Computed values

unsupported 8-cation-layer (011) slab cleaved from ferroelectric o-HfO2 (Pca21), polar axis c, with 3 HCl taken up on each face per 37 Å² cell by r²SCAN on r²SCAN+rVV10 geometries (remark: not checked against measurements; includes the effect of the field from its faces' net charge; it may have no barrier to the lower form; only metastable) -> surface excess energy per unit area relative to the parent crystal and gaseous HCl at 0 K, averaged over both sides 0.074 J m-2, ΔE vs. bulk m-phase (P21/c) and free HCl at 0 K 83.3 meV per cation
one Li atom on free-standing monolayer graphene with a pore from four removed atoms (one C and its three nearest neighbours) edged by 6 atoms each bearing one H by rev-vdW-DF2 on r²SCAN+rVV10 geometries (remark: the same calculation in r2SCAN+rVV10 missed its lab check) -> maximum binding energy over all sites, relative to the free atom (positive = bound) 1.99 eV, transition-state energy relative to the isolated atom, for passage through the sheet -1.40 eV, energy change from an adatom on the pristine sheet to the most stable site -0.68 eV, relative energy of the pass-through transition state (zero: adatom on pristine sheet) -0.09 eV
gas-phase dissociative ionization e⁻ + SnH3(OMe) → SnH3⁺ + OCH3 + 2 e⁻ by PBE0-D3(BJ)//ωB97X-D3(BJ) (remark: not checked against measurements) -> Eth (thermochemical, 0 K) 10.69 eV
gas-phase silylation Mo(CH2CHCH2)Cp(CO)2 + SiH4 → Mo(CH2CHCH2)(SiH3)(CO)2 + CpH by transition-state theory with Eckart tunneling on ωB97M-V//ωB97X-D3(BJ) (remark: not checked against measurements) -> base-10 logarithm of the high-pressure-limit probability of reaction per collision at 100 °C -37.5, base-10 logarithm of the high-pressure-limit probability of reaction per collision at 200 °C -30.4, base-10 logarithm of the high-pressure-limit probability of reaction per collision at 300 °C -25.7, base-10 logarithm of the high-pressure-limit probability of reaction per collision at 400 °C -22.4
dimerized Si(100) slab (2×1 reconstruction, one terminal H per dimer atom), band of the N-C stretch of CH3 bonded to N (mixed with the C-C stretch of CH3 bonded to C; 2 modes per cell) at the reacting site after the step Si-H* + Hf(NEtMe)4 → Si-Hf(NEtMe)3* + HNEtMe, 1.2 nm² cell by r²SCAN+rVV10 (remark: the product may have lower forms) -> ω_harm (intensity-weighted mean) 984 cm^-1
diamond-cubic Ge [Fd-3m], K migration by the interstitial mechanism, path: the lowest for long-range travel, charge +1 by HSE (remark: the same calculation in r2SCAN missed its lab check) -> activation volume for migration (positive when the barrier increases with pressure) 4.6 Å^3, slope of migration energy vs. tensile biaxial strain in the (001) plane -27 meV/%, minimum strain derivative of the migration barrier over orientations, uniaxial stress along [110] (tensile strain positive) -74 meV/%, highest change in migration barrier per unit tensile strain over all orientations, uniaxial stress along [110] 47 meV/%
the gas-phase silylation WO2Cl2 + Si2H6 → WO2(SiH3)Cl + SiH3Cl by CCSD(T)//ωB97X-D3(BJ) (remark: not checked against measurements) -> ΔrH(298 K) 25.2 kJ mol⁻¹
InGaZnO4 (amorphous, low density, 5.53 g/cm³), O atom (neighbours Ga at 1.85 Å (which has 4 O), Zn at 1.87 Å (3 O), Ga at 2.13 Å (5 O), In at 2.28 Å (6 O)), defect-free, quenched sample 3, 1 eV broadening, energy scale calibrated to ZnO's measured peak by LAK with a full core hole on r²SCAN geometries (remark: such values missed their lab check; a learned potential made the glass) -> O K-edge absorption onset at a cross section of 0.25 Mb 532.63 eV, normalized first moment of the O K-edge XAS spectrum over 528–548 eV 538.78 eV, O K-edge NEXAFS peak position (1st of 2) 534.4 eV, photon energy of O K-edge absorption peak 2 of 2 538.7 eV
amorphous Al2O3 with 7.2 OH per nm², C atom (bonded to 3 H and B; C-B 1.61 Å) of intact adsorbed BMe3, coverage 0.90 per nm² by PBEsol ΔSCF on r²SCAN+rVV10 geometries (remark: its lab check passed, but had no case like this; one small patch, and a learned potential made the glass; the surface is metastable, as it has a lower form) -> carbon 1s ionisation energy referred to the adsorbate-free surface's vacuum level after calibration against a single measured line 288.16 eV
As2Se3 [C2/m], interstitial Ti by HSE (remark: a lower state may be missing; the guest may have taken a host atom's site; this method missed its lab check on levels) -> zero-phonon line for hole capture in charge state +2 0.60 eV
one Mo atom on suspended graphene with a C mono-vacancy under 6% tensile biaxial strain by rev-vdW-DF2 on r²SCAN+rVV10 geometries (remark: not checked against measurements; leaving the opening costs more) -> through-plane migration barrier across the sheet from the landing site 1.82 eV
Ge vacancy near the heterointerface of Si0.75Ge0.25 coherently grown on Si(001), 7.6 Å into the Si0.75Ge0.25 from interface 1, at a site bonded to 2 Ge + 2 Si by HISS (remark: one site in one model; the same calculation in HSE06 missed its lab check) -> spacing of the (q/q−1) and (q+1/q) charge transition levels, U_eff = ε(q/q−1) − ε(q+1/q), at q = +1 0.20 eV, spacing of the (q/q−1) and (q+1/q) charge transition levels, U_eff = ε(q/q−1) − ε(q+1/q), at q = 0 0.50 eV
amorphous In-Zn-O with In:Zn = 1:3, Zn atom (neighbours O at 1.89, 1.92, 2.05 and 2.32 Å; nearest metal Zn at 2.83 Å; 2.7 Å from the defect) at an O vacancy (charge +2; the missing O was bonded to 1 In and 3 Zn; nearest metals Zn at 1.9 Å, In at 2.6 Å, Zn at 2.7 Å, Zn at 2.7 Å and Zn at 3.1 Å) by r²SCAN (remark: not checked against measurements; a learned potential made the glass; without the cell's charged background, about 0.2 eV higher per unit of positive charge; with the core hole its sign may differ) -> initial-state ΔBE(Zn 1s) vs. the Zn mean in the defect-free film 0.01 eV, initial-state chemical shift of the Zn 1s XPS binding energy from the same atom's defect-free value 0.79 eV
a single P adatom on Cu(100) by r²SCAN+rVV10 -> adatom–Cu bond length (shortest) at the most stable site 2.23 Å, height above the topmost atom of the clean surface at the most stable adsorption site 1.31 Å, net Bader charge at the lowest-energy adsorption site -0.43 e, abs(ms) of the adatom from Hirshfeld partitioning, lowest-energy adsorption site 0.00 Bohr magnetons
reaction SiN* → N* + Si* on Ru/Si-terminated CsCl-type RuSi(110) by RPBE//rev-vdW-DF2 (remark: the saddle has no imaginary mode on a rigid slab) -> barrier height from the adsorbed reactant to the transition state 1.16 eV
wurtzite aluminum nitride [No. 186], H in an interstitial position (H_i), charge -1, no free-carrier scattering, 1e20 defects/cm³, averaged over directions by PBEsol (partly with r²SCAN force constants) + T-matrix and Boltzmann transport (remark: the same calculation in r2SCAN missed its lab check on dopants that give free carriers; the defect's scattering is probably a little low) -> κL at 200 K 414 W m-1 K-1, κL at 400 K 168 W m-1 K-1, κL at 600 K 106 W m-1 K-1
α-cristobalite SiO2(101) with 4.9 F per nm², recoil ejection of O from the surface, kick along the outward normal to the O atom, which has 2 O-Si bonds to the surface and lies 1.42 Å below the highest atom, 1.63 nm² cell at 0 K by r²SCAN (remark: on a coarse k-mesh that may miss the band edges) -> calculated slab Eg before the momentum kick 7.09 eV
fourth intermediate in the aqueous cleavage of the Si-N bond of SiF3-NHSiH3 (a cluster model of silicon nitride) by NH2OH (by its O), 3 further explicit waters, etchant at 1 mol/L, associative path; at this point: adduct by ωB97M-V/SMD//B3LYP-D4 -> Wiberg bond order between the central Si and the leaving N 0.43, net atomic charge of the silicon centre from intrinsic atomic orbitals 1.93 e, net atomic charge of the leaving N from IAO population analysis -0.94 e
reaction Ni(tmeda)Cl2* → Ni(CH3N(CH3)CH2CHN(CH3)CH3)Cl2* + H* on Al/Ni-terminated NiAl(110) precovered with 12.2 Al per nm², 1.64 nm² cell, tmeda: tetramethylethylenediamine by harmonic transition-state theory on optB88-vdW//rev-vdW-DF2 (remark: the same calculation in rev-vdW-DF2 missed its lab check on clean surfaces' barriers; an adsorbed state may be short-lived; it may split as it lands; the surface itself rearranges; only an estimate, as no saddle converged; may be too fast, as any rise to the separated fragments isn't counted) -> log10 of the forward rate constant in s⁻¹ at 200 °C 5.3, log10 of the forward rate constant in s⁻¹ at 300 °C 6.8, log10 of the forward rate constant in s⁻¹ at 400 °C 7.9
Ne + S system (two neutral atoms in free space), lowest electronic state found, positive if the S end is positive by scalar-relativistic r²SCAN -> permanent dipole moment (PDM) at R = 2.4 Å -0.44 D, permanent dipole moment (PDM) at R = 2.6 Å -0.26 D, permanent dipole moment (PDM) at R = 2.8 Å -0.15 D
the reaction RuOF4(g) + 1/2 CH3CH(CH3)OH(g) → Ru(s) + 3/2 CF2O(g) + 3/2 H2(g) + HF(g) by RPBE//rev-vdW-DF2 (remark: this method missed its lab check, putting depositions too far uphill) -> ΔE_rxn (electronic) -1.39 eV, thermodynamic driving force as ΔG of reaction at 200 °C, each gas at 1 bar -3.25 eV, thermodynamic driving force as ΔG of reaction at 300 °C, each gas at 1 bar -3.57 eV, thermodynamic driving force as ΔG of reaction at 400 °C, each gas at 1 bar -3.89 eV
Sn-doped 4H-SiC (P6₃mc, 1.0×10²¹ cm⁻³, 2.08% of Si sites substituted), periodic array of neutral dopants, site beside 4 C (hexagonal), at the undoped r2SCAN lattice, site symmetry 3m, no spin-orbit coupling by LAK on r²SCAN geometries (remark: not checked against measurements; another form is close in energy, and other methods may prefer it) -> EV(doped) − EV(undoped) with the host cores aligned 0.007 eV, valence-band-edge spectral weight after doping 97 %, Sn contribution to the valence band maximum 1.7 %, doping-induced conduction band edge shift (aligned at the host cores) 0.008 eV, unfolded spectral weight of the conduction band minimum 98 %, CBM weight on Sn 2.1 %
dissociative (e,2e) ionization of gas-phase Ru(C2H4)(CO)4 to C2H4⁺ and neutral Ru(CO)4 by ωB97M-V//ωB97X-D3(BJ) (remark: not checked against measurements) -> Eth (thermochemical, 0 K) 11.48 eV
Mo(110)-(2×1) with 0.5 ML of O in threefold hollow sites, surface Mo atom (bonded to 2 O and 10 Mo, and to O of the adsorbate; 1.1 Å below the adsorbate-free surface's top heavy atom) beside intact adsorbed MeCHO, coverage 0.89 per nm² by r²SCAN on r²SCAN+rVV10 geometries -> Bader atomic charge q(Mo) in the electronic ground state 0.83 e, Bader charge of Mo with the core hole (hole charge included) 0.36 e